{"formula": "AlSbO₄", "sg": "Cmmm", "xc": "DFT-HSE06", "net magnetic moment [μB per atom]": 0.0}
{"formula": "BaPd₂Sb₂", "sg": "P4/nmm", "xc": "DFT-r2SCAN", "volume [Å³ per atom]": 25}